Calculations on a P atom occupying a S lattice site (P(S)) in Pb4 S1 Se4 Sn1 (R3m, no. 160) (1 in 4) with SOGGA (remark: doubtful: it includes the strain energy of another functional's geometry) yield a substitution energy of 1.30 eV.